Calculations on CF2O_ads on rhodium (100) with rev-vdW-DF2 (remark: some starts fell apart, so it may be short-lived) yield a nearest surface Rh distance from adsorbate O of 2.10 Å, a nearest surface Rh distance from adsorbate C of 2.07 Å, an O–C bond length in the adsorbate of 1.35 Å and a longest intra-adsorbate C-F bond length of 1.43 Å.